Computed values

Formula & Symmetry & System & Theory & Remark & Result \\
\hline
alpha-quartz SiO2 & P3221 & tin-vacancy pair (Sn_{Si}–V_{O}), charge 0 & DFT (r2SCAN) & - & Bader charge of Si (one atom 2.1 Å from the defect's centre) 2.69 e; Bader charge of O (mean over 3 atoms 2.3 Å from the defect's centre) -1.46 e; Bader charge of O (one atom 2.9 Å from the defect's centre) -1.61 e; Bader charge of O (mean over 2 atoms 3.0 Å from the defect's centre) -1.62 e; Bader charge of O (one atom 3.3 Å from the defect's centre) -1.62 e; Bader charge of Si (one atom 3.4 Å from the defect's centre) 3.22 e \\
alpha-Al2O3 & R-3c & silicon-vacancy pair (Si_{Al}–V_{Al}), charge -2, atom: Si with 6 O at 1.76 to 1.87 Å, part of the defect & DFT (r2SCAN) & - & Bader charge of Si (ground state) 3.22 e \\
bare Si(100), with buckled dimers (p(2×2)) & - & surface Si atom (bonded to 3 Si, and to Hf of the adsorbate; 0.2 Å below the adsorbate-free surface's top heavy atom; one of 2 alike) beside the adsorbed product of the step HfCl4 → HfCl3* + Cl*, coverage 0.85 per nm² & r2SCAN on r2SCAN+rVV10 geometries & the product may have lower forms & Bader charge of Si (ground state) -0.16 e; Bader charge of Si (with the core hole, counting its charge) -1.33 e; range of the initial-state Si 2p3/2 shifts over the like atoms (highest less lowest) 0.20 eV \\
a-Si3N4 with 4.3 NH2/nm² and 4.3 NH/nm² & - & surface Si atom (bonded to 4 N; 3.6 Å below the adsorbate-free surface's top heavy atom) beside intact adsorbed Sn(NMe2)4, coverage 0.86 per nm² & r2SCAN on r2SCAN+rVV10 geometries & one small patch, and a learned potential made the glass; the surface is metastable, as it has a lower form; partly dissociated, with a bond stretched by over 18%; a bond of the surface opens & Bader charge of Si (ground state) 3.06 e; Bader charge of Si (with the core hole, counting its charge) 2.98 e \\
4H-SiC & - & chlorine-hydrogen pair (Cl_{C}–H_{i}), 4H polytype, charge 0, on the C site with 4 Si at 1.88 to 1.90 Å & DFT (r2SCAN) & - & Bader charge of Si (one atom 0.5 Å from the defect's centre) 2.72 e; Bader charge of C (mean over 3 atoms 1.9 Å from the defect's centre) -2.72 e; Bader charge of Si (mean over 3 atoms 3.1 Å from the defect's centre) 2.74 e; Bader charge of Si (mean over 2 atoms 3.4 Å from the defect's centre) 2.71 e; Bader charge of C (mean over 3 atoms 3.6 Å from the defect's centre) -2.71 e; Bader charge of C (mean over 4 atoms 3.7 Å from the defect's centre) -2.74 e \\
bare NiSi(010), in the setting Pnma, whose b is the shortest axis & - & Si atom (in I2Si; bonded to 2 I, and to 2 Si of the surface) of reacted SiI4 (split into I2Si (on Ni and Si) and 2 × I (on Ni and Si)), coverage 0.89 per nm² & r2SCAN on r2SCAN+rVV10 geometries & the thin slab distorts; the surface is metastable, as it has a lower form; other products may be lower & Bader charge of Si (ground state) 0.39 e; Bader charge of Si (with the core hole, counting its charge) -0.55 e; adsorbate's gain of Bader electrons with the core hole (which overstates the charge transfer) 1.48 \\